Computed values

Calculations on RbAs2F7 (space group P1) with DFT-r2SCAN yield a F 2p electron count per atom (filled states) of 5.6 and a VBM-referenced center of mass of the occupied F 2p partial DOS of -3.28 eV.
With r²SCAN+rVV10, we obtain for YScC (space group C2/m) a Drude plasma frequency of 2.29 eV, an rms electron group velocity at EF of 2.98 ×10⁵ m/s, an electrical resistivity times electron MFP of 28.7 ×10⁻¹⁶ Ω m², a plasma frequency along the direction where it is lowest of 1.39 eV, a maximum plasma energy ħω_p of 2.75 eV and a ρλ product along the best axis of 19.9 ×10⁻¹⁶ Ω m².
Calculations on Cu2FeF6 (space group P21/c, No. 14) with r²SCAN+U yield a hole effective mass at 22° from the a* axis of 4.6 mₑ and a hole effective mass along the b axis of 19 mₑ.
With r²SCAN+U, we obtain for Fr3TiF6 (space group Immm, No. 71) an E above hull of 0.0 meV atom⁻¹, a mass per unit volume of 6.02 g/cm³ and a formation energy with SOC of -3.269 eV atom⁻¹.
Calculations on Ag6AuZn2 (space group C2/m, No. 12) with DFT-r2SCAN yield a calculated band-gap energy of 0.0 eV.
Calculations on ErCuW2O8 (space group P2/c, No. 13) with DFT-r2SCAN yield a density of states effective mass for electrons of 4.6 mₑ, an effective density of states for electrons at T = 300 K of 2.4e+20 cm⁻³, a splitting between the lowest and second-lowest conduction bands of 0.00 eV, a hole mass of 3.1 mₑ, a density-of-states mass md* for holes of 3.2 mₑ and a valence band effective density of states Nv at 300 K of 1.4e+20 cm⁻³.
Calculations on Cu2Mg3(AsO4)3 (space group C2/c, No. 15) with DFT-HSE06 yield a calculated band-gap energy of 2.5 eV.
With DFT-r2SCAN, we obtain for C10H14S2 (space group C2/c, No. 15) a r2SCAN Eg w/o SOC of 3.26 eV.
With DFT-r2SCAN, we obtain for CaY2CBi (space group P4/mmm) an ε1 at 633 nm of 4.7 and an imaginary part of the dielectric function at 633 nm of 7.8.
With r²SCAN shifted to the HSE06 gap, we obtain for Cs3K2HgF9 (space group P-3m1, No. 164) a calculated absorption onset relative to the band gap of 0.03 eV, a photon energy hν at the 10 per micron onset of direct absorption of 1.15 eV, a direct absorption coefficient at 589 nm of 0.00 per μm and a maximum theoretical PV efficiency for a 0.5-micrometer-thick absorber (direct absorption only) of 18.0 %.
Calculations on Ba2SrCrN4 (space group Pmmn, No. 59) with DFT-r2SCAN yield an average Bader volume of Ba of 25.0 Å^3, an average Bader volume of Sr of 19.2 Å^3, an average Bader volume of Cr of 8.0 Å^3 and an average Bader volume of N of 17.4 Å^3.
Calculations on BaRu4Ge4 (space group I4/m, No. 87) with DFT-r2SCAN yield a mean atoms-in-molecules (AIM) charge on Ba of 1.32 e, a mean atoms-in-molecules (AIM) charge on Ru of -0.40 e and a mean atoms-in-molecules (AIM) charge on Ge of 0.07 e.
With r²SCAN+rVV10, we obtain for Tl2NpSnS4 (space group P2/m, No. 10) a conduction-band effective mass of 4.30 mₑ.
Calculations on LiPd5Tl2 (space group I4/mmm, No. 139) with DFT-r2SCAN yield a mean imaginary part of the interband dielectric function from 800 to 2500 nm of 39.
Calculations on Ba6N2Te3 (space group R-3c, No. 167) with r²SCAN+rVV10 yield a conduction-band effective mass of 0.96 mₑ.
Calculations on NpS2Br2 (space group C2/m, No. 12) with r²SCAN+rVV10 yield a Np 6d electron count per atom (filled states) of 2.2, a Np 5f electron count per atom (filled states) of 4.0, a VBM-referenced center of mass of the occupied Np 5f partial DOS of -0.69 eV, a S 3p electron count per atom (filled states) of 4.1, a VBM-referenced center of mass of the occupied S 3p partial DOS of -2.81 eV and a Br 4p electron count per atom (filled states) of 5.2.